Within rev-vdW-DF2, the reaction Hacac* → acac* + H* on Al/Cu-terminated θ-CuAl2(101) (Hacac: acetylacetone (enol), acac: acetylacetonate) (remark: not checked against measurements) is found to have a surface reaction energy ΔE, each adsorbate in its own cell of -0.96 eV.
Within B3LYP-D4/C-PCM with no outer waters, [WOF(OH)4]²⁻(aq) (octahedral coordination, spin doublet) is found to have an interatomic distance between bonded tungsten and fluorine atoms of 2.094 angstrom, a W–O bond length for the oxo ligand of 1.755 angstrom, a shortest W–OH bond length of 2.015 angstrom and a longest W–O(hydroxo) distance of 2.070 angstrom.
Within r2SCAN+rVV10, Pd_Ge in alpha-GeSe in Pnma is found to have a shortest Pd–Ge separation, defect charge 0 of 2.48 angstrom, an off-center displacement of Pd (charge state 0) of 1.44 angstrom, a shortest Pd–Ge separation, defect charge -1 of 2.45 angstrom, an off-center displacement of Pd (charge state -1) of 1.47 angstrom, a shortest Pd–Ge separation, defect charge -2 of 2.48 angstrom and an off-center displacement of Pd (charge state -2) of 1.17 angstrom.
Within CCSD(T)//ωB97X-D3(BJ), the appearance of BCl2(thf)⁺ from gas-phase BCl3(thf) by electron impact, with neutral Cl and 2 electrons as the other products (thf: tetrahydrofuran) (remark: not checked against measurements) is found to have a thermochemical threshold at 0 K of 9.84 eV.
The removal of one surface atom as TiF4(g) on reconstruction of the fluorinated rutile TiO2 (110) facet with terminally bound and bridging F atoms, after HF adsorption (5.2 molecules nm⁻²) (surface area of 1.15 nm² per cell) was studied in HSE06//r2SCAN+rVV10 (remark: not checked against measurements; a rebuilt layer, which a real surface needn't reach; an upper bound; sensitive to the slab's thickness), where its removal energy at the easiest site found, with any ligands taken from the surface equals 0.79 eV.
anatase TiO2 with 1 La for Ti and 1 P for Ti in 16 formula units (lowest arrangement found, stress-free, space group P1, the ideal anatase cell's axes a ≤ b, single domain at 0 K and fixed strain) was studied in r2SCAN+rVV10 with PBEsol's Born charges and ε∞ (remark: this method missed its lab check; the cell is polar, so this may be a frozen ferroelectric's response), where its lowest principal value of the static dielectric constant κ equals 25.3, its second-largest eigenvalue of the total (electronic + ionic) dielectric tensor equals 40.3 and its static relative permittivity εr (maximum principal value) equals 51.4.
Within DD-PBE0 on HSE06 geometries, a Ti_Hf-Al_Si pair in tetragonal HfSiO4 in I41/amd (charge 0, spin 1/2, about Cs symmetry, nucleus: Al with 4 O at 1.70 to 1.83 Å, part of the defect, 1.83 Å from the atom with the most spin) (remark: the sign means little, as η is near 1) is found to have a quadrupole coupling constant CQ(²⁷Al) of 13.3 MHz.
Within r2SCAN, interstitial H near the interface of GeO2 on Ge(001) (7.7 Å into the Ge from interface 2, bonded to 2 Ge at charge +1, bonded to 1 Ge at charge -1, Fermi level at the VBM of Ge, against H2 molecules) (remark: one site in one model; not checked against measurements) is found to have a formation energy for a defect charge of +1 of 1.36 eV and a formation energy for a defect charge of 0 of 1.59 eV.
the gas-phase addition W((CH3)3CN)2(N(CH3)2)2 + H2 → WH((CH3)3CNH)((CH3)3CN)(N(CH3)2)2 was studied in PW6B95-D3(BJ)//ωB97X-D3(BJ) (remark: not checked against measurements), where its reaction enthalpy ΔHr (298 K) equals 25.8 kJ/mol.
C on Al's site next to Zn on Al's site in α-Al2O3 in R-3c (charge +1, spin 1/2, about C1 symmetry, nucleus: Al with 6 O at 1.86 to 1.96 Å, 1.91 Å from the atom with the most spin) was studied in HSE06 (remark: the isotropic part lacks core polarization), where its ²⁷Al principal hyperfine constant Aii (smallest in magnitude) equals -13.9 MHz, its ²⁷Al principal hyperfine constant Aii (middle in magnitude) equals -17.0 MHz and its largest-magnitude principal component of A(²⁷Al) equals -17.2 MHz.
An O atom (of a hydroxyl; neighbours Ga at 1.87 Å (which has 4 O), Ga at 1.99 Å (5 O); H at 0.969 Å; 0.97 Å from the defect) at interstitial H (charge +1; as a hydroxyl; nearest metals Ga at 2.4 Å, Ga at 2.5 Å, Ga at 2.6 Å, Ga at 3.0 Å and Ga at 3.4 Å) in amorphous indium gallium oxide with an atomic In:Ga ratio of 1:5 (smeared by 1 eV, energy axis anchored to the peak position measured for ZnO) was studied in r2SCAN with a full core hole (remark: such values missed their lab check; a learned potential made the glass), where its leading-edge position of the O K-edge XAS at σ_abs = 0.25 Mb equals 534.26 eV, its center of gravity of the O K-edge absorption from 528 to 548 eV equals 539.79 eV, its photon energy of the 1st of 2 absorption maxima at the oxygen K edge equals 536.2 eV and its position of the 2nd of 2 oxygen K-edge absorption peaks equals 540.6 eV.
Within r2SCAN ΔSCF on r2SCAN+rVV10 geometries, a C atom (in C6H16NSi; bonded to 3 H and C; one of 4 alike) of reacted SiH3(NiPr2) (split into C6H16NSi (on Cu and O) and H (on Cu)) on clean Cu2O(111) surface (surface concentration Γ = 0.81 nm⁻²) (remark: its lab check passed, but had no case like this; another termination may be more stable; the surface is metastable, as it has a lower form; includes a rearrangement of the slab; other products may be lower) is found to have a C 1s core ionization energy (relative to the vacuum level of the surface with no adsorbate, calibrated using one experimental peak) of 290.09 eV.